Within LAK on r2SCAN geometries, an O atom (bonded to 2 Ga and 1 Zn; 3.31 Å from the defect) at an O vacancy (charge 0; the missing O was bonded to 1 In, 1 Ga and 2 Zn; nearest metals Ga at 1.7 Å, Zn at 1.7 Å, In at 2.6 Å, Zn at 2.8 Å and Ga at 3.7 Å) in amorphous InGaZnO4 (cooled at 3 K/ps) (remark: such values missed their lab check; a learned potential made the glass) is found to have a NQCC C_Q for ¹⁷O of 5.64 MHz.